Calculations on Pt5Al (space group C2/m, no. 12) with r2SCAN meta-GGA yield a N(EF) of 0.82 per eV per atom.
With r2SCAN meta-GGA, we obtain for TiWP (space group P-62m, no. 189) a N(EF) of 0.33 per eV per atom.